DFT results

Zr (P63/mmc), F migration by the interstitial mechanism, in the fastest direction, nearly isotropic, under 1 bar each of HF and H2, as if the solution stayed dilute and no compound formed | RPBE + harmonic transition-state theory on rescaled r2SCAN geometries and vibrations (remark: not checked against measurements; beyond the dilute limit, so only a formal value) | log10 of the permeability in atoms/(m s) (100 °C) 12.3 | log10 of the permeability in atoms/(m s) (400 °C) 14.8 | log10 of the permeability in atoms/(m s) (800 °C) 16.0
CHCHCCH on Pt(111) | rev-vdW-DF2 | shortest bond from adsorbate C to surface Pt 1.97 Å | C-H bond length within the adsorbate 1.10 Å | longest C-C bond length within the adsorbate 1.45 Å
intermediate in the aqueous cleavage of the Si-O bond of Si(OH)3-OC2H5 (a cluster model of deposited SiO2) by HF with H3O⁺, 3 further explicit waters, etchant at 1 mol/L, its parts already together, associative path; at this point: adduct | B3LYP-D4/C-PCM | Si-O distance (bond to the leaving group) 1.891 Å | Si-F distance (new bond) 1.690 Å | angle between the new bond and the bond to the leaving group 177 degrees
amorphous In-Ga-Zn oxide (In:Ga:Zn = 1:3:6), O atom (bonded to 3 Ga; to 3 Ga and 1 Zn without the defect; 2.34 Å from the defect) at an O vacancy (charge 0; the missing O was bonded to 1 Ga and 3 Zn; nearest metals Zn at 1.5 Å, Ga at 2.2 Å, Zn at 2.4 Å, Zn at 2.6 Å and Ga at 3.1 Å) | LAK on r2SCAN geometries (remark: such values missed their lab check; a learned potential made the glass; it may ionize in a larger cell) | quadrupole coupling C_Q of ¹⁷O 5.45 MHz